DFT results

1. diamond (carbon), Na_i, q = -1: PBEsol (partly with r2SCAN force constants) + T-matrix (remark: not checked against measurements; from a small supercell, whose images affect the defect strongly) lowest resonant phonon-scattering frequency (sharp or broad, from the scattering phase shifts) 8.1 THz
2. 4H-silicon carbide, S_C, 4H phase, neutral defect on the C h site: r2SCAN + T-matrix (remark: not checked against measurements) lowest resonant phonon-scattering frequency (sharp or broad, from the scattering phase shifts) 7.8 THz
3. ZB indium phosphide, vanadium substitutional on In, uncharged, 2 unpaired e⁻: r2SCAN + T-matrix (remark: not checked against measurements; leaves out scattering by the defect's spin or reorientation) lowest resonant phonon-scattering frequency (sharp or broad, from the scattering phase shifts) 2.9 THz
4. zinc-blende boron phosphide, N_i, q = +1: PBEsol (partly with r2SCAN force constants) + T-matrix (remark: not checked against measurements; from a small supercell, whose images affect the defect strongly) lowest resonant phonon-scattering frequency (sharp or broad, from the scattering phase shifts) 5.4 THz